formula; system; theory; isotropic on-site force constant of Cr [eV/Å²]
zinc-blende AlP; Cr_Al defect, +1 charge state with 2 unpaired e⁻; HSE06 hybrid DFT; 12.2